With HSE06 (partly with r2SCAN force constants) + T-matrix and Boltzmann transport, we obtain for a Cl-for-O substitution in alpha-Al2O3 [R-3c, rhombohedral] (defect charge +1, conc. 1E20 cm-3, temp. 300 K, relaxation-time approx., w/o free-carrier scattering) (remark: the same calculation in r2SCAN missed its lab check on dopants that give free carriers; the defect's scattering is probably a little low) a frequency below which phonons contribute 50% of κL of 4.4 THz and a MFP below which phonons contribute 50% of the lattice thermal conductivity of 61 nm.
Calculations on the reaction O-H* + Hf(MeCp)2Me2 → O-Hf(MeCp)2Me* + CH4 (Hf(MeCp)2Me2 = dimethylbis(methylcyclopentadienyl)hafnium) at a full inhibitor layer of (dimethylamino)trimethylsilane (bound by SiMe3(NMe2) + H* → SiC3H9* + C2H7N; 2.5 per nm²), less one molecule per cell, on OH-terminated amorphous HfO2 (6.7 OH nm⁻²) (1.19 nm² surface unit cell) with r2SCAN+rVV10 (remark: one patch of a glass that a learned potential made) yield a qB(reacting O, TS) from Bader charge analysis of -1.32 e, a qB(reacting H, TS) from Bader charge analysis of 0.46 e, a qB(reacting Hf, TS) from Bader charge analysis of 2.23 e and a qB(reacting C, TS) from Bader charge analysis of -0.44 e.
With DFT-PBEsol, we obtain for CaPd2Si2 [I4/mmm, tetragonal] (r²SCAN geometry) a ⟨vF⟩ of 6.11 ×10⁵ m/s.
Calculations on gaseous TaH2Cl3⁻ (doublet, anion of: trichlorodihydridotantalum) with ωB97X-D3(BJ) yield a zero-point energy correction of 0.448 eV, a smallest harmonic wavenumber of 75 cm^-1 and a max. harmonic vib. freq. of 1848 cm^-1.